Crystal  Space group  Case  Method  Remark  Result
monoclinic ZrO2  P21/c  N on O's site next to Sc on Zr's site, charge -1, spin 1/2, on the O site with 4 Zr at a mean 2.21 Å, about C1 symmetry, nucleus: Sc with 6 O at 2.03 to 2.26 Å and 1 N at 2.56 Å, part of the defect, 2.56 Å from the atom with the most spin  r2SCAN on HSE06 geometries  transition-metal guests' couplings missed their lab check; this charge is never the stable one  ⁴⁵Sc isotropic hfc constant -1.42 MHz; axial anisotropic part b of the scandium-45 hyperfine tensor (A∥ = a + 2b) 5.61 MHz
the gas-phase protolysis MoH(O)2Cl + H2 → MoH2(O)2 + HCl  -  -  PBE0-D3(BJ)//ωB97X-D3(BJ)  the same calculation in ωB97M-V missed its lab check on transition metals' reaction enthalpies  ΔH of reaction at 298 K 139.3 kJ mol⁻¹
Mg+Sn co-substituted GaN in the zinc blende structure (cation site fractions: Mg 16.7%, Sn 16.7%)  -  stress-free, one quasi-random Ga32Mg8Sn8N48 cell  HSE06 on r2SCAN+rVV10 geometries  not checked against measurements  valence-band maximum relative to that of the wurtzite phase, aligned at the anions -0.29 eV; ΔCBM vs. wurtzite, anion alignment -0.03 eV
hydroxylated monoclinic HfO2(-111), with 2.3 terminal OH and 2.3 bridging OH per nm²  -  band of the skeletal bend at Mo bonded to Cl and four O (mixed with the skeletal bend at Hf bonded to seven O; one mode per cell) at the reacting site after the step O-H* + MoO2Cl2 → O-MoO2Cl* + HCl, 1.3 nm² cell  rev-vdW-DF2  not checked against measurements; the product may have lower forms; less sure, as it couples to atoms that were held  per-cell infrared absorption intensity for light polarized normal to the surface 0.2 km/mol
α-cristobalite SiO2(101) with a surface OCH3 density of 4.9 nm⁻²  -  etch step (*O)3Si(OCH3) + HF(g) + HF(g) → (*O)2SiF(OCH3) + *OH + HF(g) (HF breaking the Si-O back bond, with a second HF as the proton's relay), 1.63 nm² cell  HSE06-D3(BJ)//r2SCAN+rVV10 with a ωB97M-V cluster correction  r2SCAN+rVV10 missed its lab check on barriers; a better way to the gas may need less  overall reaction barrier, taken as the greatest climb from any state to a later one on the energy profile including desorption 1.32 eV
gaseous MoCl3(NCMe)2⁻  -  quintet, in loosely held pieces, anion of: bis(acetonitrile)trichloromolybdenum  r2SCAN-D4//ωB97X-D3(BJ)  the singlet is spin-contaminated, so the true gap may differ much; a ground state's spin is unsure  ΔE_elec(singlet − quintet) 0.17 eV
gas-phase dissociative ionization e⁻ + CoFCl(tmeda) → CoFCl + tmeda⁺ + 2 e⁻  -  tmeda: tetramethylethylenediamine  r2SCAN-D4//ωB97X-D3(BJ)  not checked against measurements  0 K thermochemical limit for the reaction 8.95 eV
a Si dangling bond (backed by two Si and one Ge) with added F near the interface of SiO2 on Si0.5Ge0.5(001) strained to Si  -  0.8 Å into the Si0.5Ge0.5 from interface 2  DFT (r2SCAN)  one site in one model; the site was built around H, so may be tight; a lower structure may be missing; not checked against measurements  E_bind(F) referenced to F interstitial 8.4 Å deep in Si0.5Ge0.5, EF at valence-band maximum of Si0.5Ge0.5, positive for binding 2.79 eV; binding energy (positive if bound) relative to interstitial F 8.4 Å into the Si0.5Ge0.5, Fermi level at mid-gap of Si0.5Ge0.5 2.84 eV; energy to release F into an interstitial site 8.4 Å into Si0.5Ge0.5, Fermi level at the Si0.5Ge0.5 conduction-band minimum 2.42 eV
wurtzite gallium nitride  -  Ir_Ga defect, charge +1, spin 1/2, about Cs symmetry, nucleus: Ga with 4 N at 1.94 to 1.98 Å, 3.26 Å from the atom with the most spin, mean of 2 alike  hybrid DFT (HSE06)  the isotropic part lacks core polarization  smallest-magnitude principal value of the ⁶⁹Ga hyperfine tensor 32.4 MHz; gallium-69 hyperfine parameter along the principal axis of second-strongest coupling 33.0 MHz; largest-magnitude principal value of the ⁶⁹Ga hyperfine tensor 40.7 MHz
CuAu-ordered GaAlAs2  P-4m2  Ni on Ga's site, an ordered alloy, with the pure elements as reservoirs  r2SCAN with HSE06 band edges  not checked against measurements  defect formation enthalpy with the Fermi energy at midgap 1.62 eV; q minimizing the formation energy E_f(q) at EF = Eg/2 above the VBM -1 e
amorphous ZnSnO3  -  reaction Zn-O + H2O → Zn-OH + H-O of one molecule with one Zn-O bond, at one 2.06 Å bond picked as typical, with the attacked Zn bonded to 4 O, and the leaving O to 3 Zn and 1 Sn at angles of 86°, 109° and 118° to the bond  r2SCAN+rVV10  barely checked against measurements; a learned potential made the glass; other bonds change too; probably about 0.2 eV too low, to judge by coupled cluster on molecules; the search is unsure in glasses with a metal; includes the molecule's move from another atom, where it may react more easily  energy barrier relative to the most stable pre-reaction complex at the bond 0.27 eV
BPSG (Si28B6P4O75 model, Si:B:P = 14:3:2)  -  reaction B-O + H2S → B-SH + H-O of one molecule with one B-O bond, at one 1.35 Å bond picked as typical, with the attacked B bonded to 3 O, and the leaving O to 1 B and 1 Si at an angle of 142° to the bond  r2SCAN on r2SCAN+rVV10 geometries  barely checked against measurements; the glass is a bond-switching model; probably about 0.2 eV too low, to judge by coupled cluster on molecules  ETS (vs. free gas + empty glass) 2.18 eV; energy barrier relative to the most stable pre-reaction complex at the bond 2.01 eV
Al–N(CH3)2 bond scission in adsorbed Al(N(CH3)2)2(EtCp) giving Al(N(CH3)2)(EtCp)* + N(CH3)2* on RuAl(110) with mixed Al/Ru termination  -  -  harmonic transition-state theory on rev-vdW-DF2  this method missed its lab check on barriers  log10 of the reactive sticking coefficient at 300 °C 0.0
oxygen vacancy (V_O) close to the interface of indium-terminated InP(001) with Al2O3  -  0.7 Å into the amorphous Al2O3 from interface 2, the lower cation-terminated (001) face of InP against Al2O3, at a site bonded to 2 Al + 1 In  HISS  one site in one model; a lower structure may be missing; the same calculation in HSE06 missed its lab check  U_eff = E(q+1) + E(q−1) − 2E(q) at q = +1 -0.54 eV
a-GaZnO (Ga:Zn = 1:5)  -  O atom (bonded to 1 Ga and 2 Zn; 2.78 Å from the defect) at interstitial H (charge -1; as H on metal; nearest metals Zn at 1.7 Å, Zn at 1.7 Å, Ga at 2.9 Å, Zn at 3.2 Å and Zn at 3.2 Å)  DFT (r2SCAN)  such values missed their lab check; a learned potential made the glass; usually not the lowest form at this charge  ¹⁷O quadrupolar coupling constant C_Q 3.58 MHz; electric field gradient asymmetry parameter 0.87
C  Fd-3m  Ir on C's site, net spin 1 μB at charge 0 and 0 μB at charge -1  DFT (r2SCAN)  such barriers missed their lab check, and real ones can be far lower  nonradiative electron capture barrier in the Marcus approximation, charge state 0 before capture 0.09 eV